First-principles data

With LDA, we obtain for an atomically thin sheet of ZrPtS<sub>2</sub>Se<sub>2</sub> (both in-plane lattice constants changed by +0.75%) (remark: doubtful) an ionization potential of 5.70 eV.